Within r²SCAN+rVV10, the reaction Hf-O-H* + ZnEt2 → Hf-O-ZnEt* + C2H6 (next cycle's ligand exchange; following O-H* + HfCl4 → O-HfCl3* + HCl and then O-HfCl3* + H2O → O-HfCl2(OH)* + HCl and then O-HfCl2(OH)* + H2O → O-HfCl(OH)2* + HCl and then O-HfCl(OH)2* + H2O → O-Hf(OH)3* + HCl; the grafted Hf is bonded to one O and one OH of the surface) on α-cristobalite SiO2(101) with 4.9 single silanols per nm² (1.63 nm² cell) (remark: not checked against measurements) is found to have an adsorption energy of the reactant before it reacts (negative values mean binding) of -0.78 eV, a reaction energy from separated reactants to separated products of -1.34 eV, a reaction energy at the most stable site found, from separated reactants to separated products of -1.42 eV, an energy of reaction from isolated reactants to adsorbed products, before any product desorbs of -1.64 eV and an energy of desorption of the gaseous product of 0.30 eV.
Within r²SCAN+rVV10, the reaction NH3(g) → NH2* + H* (dissociative adsorption) at neighbouring atoms of two dimers in one row (bare Si and bare Si) on unpassivated, adsorbate-free Si(001) surface, 2×1 (2.36 nm² surface cell) (remark: not checked against measurements) is found to have an adsorption energy of the reactant before it reacts (negative values mean binding) of -1.66 eV.